Calculated properties

germanium (Ge), substitutional W atom (WGe), spin magnetic moments of 2 and 1 μB in charge states 0 and -1, respectively
functional: HSE06
remark: the spin is unsure; such energies were too low in their lab check
vertical photoionization energy (electron release from charge -1): 0.13 eV
vertical emission energy if radiative (hole capture at charge -1): 0.66 eV
vertical photoionization energy (hole release from charge 0): 0.78 eV

monoclinic HfO$_{2}$($\bar{1}$11), initially bare, with O replaced by 2 Cl at 3.1 per nm², recoil ejection of HfCl from the surface, HfCl (bridging ligands included) kicked normal to and out of the surface, 4 Hf-O, 1 Hf-Cl and 1 Cl-Hf bonds to the surface, Hf lying 2.33 Å below the top atom, 1.31 nm² lateral cell, 0 K
functional: HSE06 on r2SCAN geometries
remark: not checked against measurements
frozen-atom removal energy (to take neutral HfCl far away with every atom frozen): 19.66 eV

gas-phase dissociative electron attachment e⁻ + BMe2Ph → BMePh⁻ + CH3
functional: PBE0-D3(BJ)//ωB97X-D3(BJ)
remark: not checked against measurements; a ground state's spin is unsure
thermochemical threshold energy at 0 K: 3.94 eV

zinc and tin co-doped zinc blende GaN, 12.5 at.% Zn and 12.5 at.% Sn on the cation sublattice, zero pressure, one Ga$_{36}$Zn$_{6}$Sn$_{6}$N$_{48}$ SQS
functional: PBEsol
remark: not checked against measurements
energy relative to the wurtzite phase: -13.3 meV per formula unit